First-principles data

Stillinger-Weber (force field) run on Hg4SSe3 [Cm] (remark: without LO-TO splitting) finished: highest zone-center phonon frequency = 331 cm⁻¹
DFT-LDA run on Cu₂LaMg [No. 194] finished: volume = 19.3 Å³ per atom
HSE06 hybrid DFT run on Zn₂HgMgTe₄ [No. 156], biaxially strained by -2% in the (0001) plane finished: theoretical smallest direct gap = 1.290 eV, energy relative to the unstrained cell = 6.707 meV/atom, mean in-plane stress, positive in tension = -1.732 GPa
M06-SX run on Nb2MoCu [P4/mmm] finished: theoretical band gap = 0.00 eV
r2SCAN meta-GGA run on ordered CdSe₀.₅Te₀.₅ [No. 160], +1% strain applied along the [0001] axis finished: mean transverse strain = -0.298 %
r²SCAN+D3(BJ)-ATM run on BiBaPO₆ [No. 149] finished: mean electron effective mass = 0.51 electron masses
DFT (PBEsol) run on Ta₂W₂C₃ [No. 12] finished: bulk modulus = 315 GPa
HLE17 run on Pb₂Sn₂S₃Se [No. 8] (remark: doubtful) finished: mean electron effective mass = 0.19 electron masses
GLLB-SC run on AlAgS₂ [No. 156], biaxially strained by -2.4% in the (112̄0) plane finished: theoretical smallest direct gap = 3.485 eV [expt.: unstrained AlAgS2 (chalcopyrite, I-42d): band gap 3.13 eV]
r2SCAN meta-GGA run on Bi₂Cs₂O₅ [No. 1] (remark: doubtful: this method may have relaxed the cell to another structure than the given one; without LO-TO splitting) finished: highest zone-center phonon frequency = 610 cm⁻¹
WC run on AlY₃As₄ [No. 160] finished: volume = 30.1 Å³ per atom
DFT-LDA run on SO₂ [No. 41] finished: lowest optical phonon at the zone centre (negative if imaginary) = 98.68 cm⁻¹